Computed values

## BaLa2HfO6 [R3]
rMGGAC results
hole mass (harmonic mean over directions): 1.664 m_e

## Sr$_{2}$CuGe [R3m]
DFT (PBEsol) results
density of states within about 0.2 eV of the Fermi level: 0.823 states/eV per atom
mean Fermi velocity: 2.646 10⁵ m/s
shear modulus (Hill average): 11.56 GPa
Young's modulus (Hill average): 29.80 GPa
elastic constant C11: 62.93 GPa
elastic constant C12: 12.05 GPa